First-principles data

[PBEsol] monoclinic HfZr₅N₆ [C2/m]: density of states within about 0.4 eV of the Fermi energy = 0.309 states/eV per atom
[revPBE] orthorhombic FePtPdNi [Pmm2]: density of states within about 0.4 eV of the Fermi energy = 0.908 states/eV per atom, spin polarization near EF = -53.61 %, largest atomic spin magnetic moment = 3.234 Bohr magnetons